Co6ZnGeC2 (space group P4/mmm, #123), -0.8% biaxial strain in the (001) plane
functional: LDA
lattice constant a: 3.619 Å
lattice constant c: 7.363 Å
ρ_calc: 8.877 g/cm3
average nearest-neighbour interatomic distance: 1.961 Å
minimum first-shell coordination distance d_min of C: 1.801 Å
longest C bond length in the first coordination shell: 1.881 Å

HfSnS3Se (space group P3m1, #156), +1.2% uniaxial strain along [1-100]
functional: rev-vdW-DF2
V/N: 23.5 Å³/atom